transition-state theory on r2SCAN+rVV10 predicts that the reaction [C2H5O]* + HfCl4 → Cl* + [C2H5O]HfCl3 at a full inhibitor layer of ethanol (bound by EtOH → C2H5O* + ½ H2; 5.7 per nm²) on pristine Ru(0001) (1.57 nm² cell, gas at 10 Pa) (remark: not checked against measurements; a lower path may exist; from a constrained structure, not a true saddle; the separated products may be too high; the top may be a constrained point on the way into the layer; with estimated vibrations) has a lg(r_net / s⁻¹) per site, competing pathways excluded, T = 150 °C of -5.6, a lg(r_net / s⁻¹) per site, competing pathways excluded, T = 250 °C of -1.0 and a lg(r_net / s⁻¹) per site, competing pathways excluded, T = 350 °C of -0.2. transition-state theory on HSE06-D3(BJ)//r2SCAN+rVV10 predicts that the reaction pyridine → C5H5N(H)* (in which the surface's O-H bond parts, with what it took from the surface in brackets) on non-crystalline TiO2 with 4.1 surface OH groups per square nanometer (1.46 nm² cell, gas at 10 Pa) (remark: r2SCAN+rVV10 missed its lab check on sticking probabilities; no saddle was found; one patch of a glass that a learned potential made; the product can fall back, so it assumes a further step that takes 1 s) has a lg(r_net / s⁻¹) per site, competing pathways excluded, T = 150 °C of 4.3, a lg(r_net / s⁻¹) per site, competing pathways excluded, T = 250 °C of 1.5, a lg(r_net / s⁻¹) per site, competing pathways excluded, T = 350 °C of -0.8 and a lg(r_net / s⁻¹) per site, competing pathways excluded, T = 450 °C of -2.4. transition-state theory on rev-vdW-DF2//r2SCAN+rVV10 gives the reaction RuCpEt(CO)2 → Ru(C5H5)Et(CO)* + CO (RuCpEt(CO)2 = dicarbonyl(cyclopentadienyl)(ethyl)ruthenium) on amorphous Si3N4 with 4.3×10¹⁴ cm⁻² NH2 and 4.3×10¹⁴ cm⁻² NH (1.16 nm² cell, gas at 10 Pa) (remark: this method missed its lab check on sticking probabilities; an approximate top, which may be no true saddle; its edge-sharing tetrahedra may be unusually reactive; one patch of a glass that a learned potential made; the slab has a lower form; with estimated vibrations) a lg(r_net / s⁻¹) per site, competing pathways excluded, T = 150 °C of -18.4, a lg(r_net / s⁻¹) per site, competing pathways excluded, T = 250 °C of -15.0, a lg(r_net / s⁻¹) per site, competing pathways excluded, T = 350 °C of -12.6 and a lg(r_net / s⁻¹) per site, competing pathways excluded, T = 450 °C of -10.9. transition-state theory on optB88-vdW//r2SCAN+rVV10 predicts that the reaction O-[C3H9Si]* + Ru(acac)3 → O-Ru(acac)2* + [C3H9Si]acac (Ru(acac)3 = tris(acetylacetonato)ruthenium) at a full inhibitor layer of (dimethylamino)trimethylsilane (bound by SiMe3(NMe2) + H* → SiC3H9* + C2H7N; 2.8 per nm²) on non-crystalline SiO2 with 4.1 surface OH groups per square nanometer (1.45 nm² cell, gas at 10 Pa) (remark: not checked against measurements; crowded by its periodic images; from a constrained structure, not a true saddle; one patch of a glass that a learned potential made; the final products' energy is unknown; the slab has a lower form; with estimated vibrations) has a lg(r_net / s⁻¹) per site, competing pathways excluded, T = 150 °C of -40.8, a lg(r_net / s⁻¹) per site, competing pathways excluded, T = 250 °C of -33.9 and a lg(r_net / s⁻¹) per site, competing pathways excluded, T = 350 °C of -29.3. transition-state theory on r2SCAN+rVV10 predicts that the reaction [CH3O3S]* + MoCl5 → Cl* + [CH3O3S]MoCl4 at a full inhibitor layer of methanesulfonic acid (bound by MeSO3H + OH* → CH3SO3* + H2O; 3.6 per nm²), less one molecule per cell, on non-crystalline Al2O3 with 7.2 surface OH groups per square nanometer (1.11 nm² cell, gas at 10 Pa) (remark: not checked against measurements; from a constrained structure, not a true saddle; in the adsorbed product the ligand only bridges to the surface; one patch of a glass that a learned potential made; the slab has a lower form; with estimated vibrations) has a lg(r_net / s⁻¹) per site, competing pathways excluded, T = 250 °C of -0.3, a lg(r_net / s⁻¹) per site, competing pathways excluded, T = 400 °C of 0.4 and a lg(r_net / s⁻¹) per site, competing pathways excluded, T = 550 °C of 0.4. transition-state theory on rev-vdW-DF2//r2SCAN+rVV10 gives the reaction RuCp2 → C10H9Ru* + H* (by C-H scission, on the surface's metal atoms; RuCp2 = bis(cyclopentadienyl)ruthenium) at a full inhibitor layer of butylphosphonic acid (bound by BuPO3H2 → PC4H10O3* + ½ H2; 5.6 per nm²), less one molecule per cell, on bare TiN(100) (1.78 nm² cell, gas at 10 Pa) (remark: not checked against measurements; from a constrained structure, not a true saddle; the final products' energy is unknown; with estimated vibrations) a lg(r_net / s⁻¹) per site, competing pathways excluded, T = 150 °C of -60.2, a lg(r_net / s⁻¹) per site, competing pathways excluded, T = 250 °C of -48.6 and a lg(r_net / s⁻¹) per site, competing pathways excluded, T = 350 °C of -40.7. transition-state theory on rev-vdW-DF2//r2SCAN+rVV10 predicts that the reaction [C5H14NSi]* + HfCl4 → Cl* + [C5H14NSi]HfCl3* at a full inhibitor layer of (dimethylamino)trimethylsilane (bound by SiMe3(NMe2) → SiC5H14N* + ½ H2; 2.0 per nm²) on pristine Mo(110) (1.54 nm² cell, gas at 10 Pa) (remark: not checked against measurements; the product can fall back, so it assumes a further step that takes 1 s; with estimated vibrations) has a lg(r_net / s⁻¹) per site, competing pathways excluded, T = 150 °C of -15.6, a lg(r_net / s⁻¹) per site, competing pathways excluded, T = 250 °C of -15.2 and a lg(r_net / s⁻¹) per site, competing pathways excluded, T = 350 °C of -14.8. transition-state theory on HSE06-D3(BJ)//r2SCAN+rVV10 gives the reaction C3H9OSi* + H2 → C3H10OSi + H* at a full inhibitor layer of (dimethylamino)trimethylsilane (bound by SiMe3(NMe2) + H* → SiC3H9* + C2H7N; 2.5 per nm²) on non-crystalline HfO2 with 6.7 surface OH groups per square nanometer (1.19 nm² cell, gas at 10 Pa) (remark: r2SCAN+rVV10 missed its lab check on layers' densities and losses; one patch of a glass that a learned potential made) a lg(r_net / s⁻¹) per site, competing pathways excluded, T = 150 °C of -16.9, a lg(r_net / s⁻¹) per site, competing pathways excluded, T = 250 °C of -13.2, a lg(r_net / s⁻¹) per site, competing pathways excluded, T = 350 °C of -10.8 and a lg(r_net / s⁻¹) per site, competing pathways excluded, T = 450 °C of -9.0. transition-state theory on rev-vdW-DF2//r2SCAN+rVV10 gives the reaction [C5H4N]* + HfCp(NMe2)3 → NMe2* + [C5H4N]Hf(C5H5)(NMe2)2* (HfCp(NMe2)3 = (cyclopentadienyl)tris(dimethylamido)hafnium) at a full inhibitor layer of pyridine (bound by pyridine → C5H4N* + ½ H2; 4.7 per nm²) on pristine Cu(111) (1.48 nm² cell, gas at 10 Pa) (remark: not checked against measurements; from a constrained structure, not a true saddle; the final products' energy is unknown; with estimated vibrations) a lg(r_net / s⁻¹) per site, competing pathways excluded, T = 150 °C of -63.4, a lg(r_net / s⁻¹) per site, competing pathways excluded, T = 250 °C of -51.8 and a lg(r_net / s⁻¹) per site, competing pathways excluded, T = 350 °C of -43.9. transition-state theory on optB88-vdW//r2SCAN+rVV10 gives the reaction FC6H4NH2 → C6H5FN* + H* (by C-H scission) on bare W(110) (1.13 nm² cell, gas at 10 Pa) (remark: r2SCAN+rVV10 missed its lab check on sticking probabilities; assumes that the H is carried off; with estimated vibrations) a lg(r_net / s⁻¹) per site, competing pathways excluded, T = 150 °C of 4.0, a lg(r_net / s⁻¹) per site, competing pathways excluded, T = 250 °C of 4.3, a lg(r_net / s⁻¹) per site, competing pathways excluded, T = 350 °C of 4.3 and a lg(r_net / s⁻¹) per site, competing pathways excluded, T = 450 °C of 4.3.